Calculated properties

[HSE06] Y6Ru5Rh [Cmmm], Rh 3d5/2 core level: binding energy E_B (E_F = 0) = 304.71 eV
[r2SCAN] Ca-Tl-Pb compound Ca2Tl8Pb [P4/mmm], Pb 4f core level, reference: lead, in space group 225: binding energy E_B (E_F = 0) = 136.56 eV, core-level shift (CLS) = -0.34 eV, initial-state contribution to the core-level shift = -0.31 eV, screening correction to the initial-state core-level shift = -0.03 eV
[HSE06] strontium platinum antimonide (SrPtSb) [P-6m2], Sr 3d5/2 core level: binding energy E_B (E_F = 0) = 131.95 eV
[r2SCAN] lanthanum iridium phosphide (LaIr3P2) [C2/m], P 2p core level, reference: CoP, in space group 62: binding energy E_B (E_F = 0) = 129.81 eV, core-level shift (CLS) = 0.31 eV, initial-state contribution to the core-level shift = 0.13 eV, screening correction to the initial-state core-level shift = 0.18 eV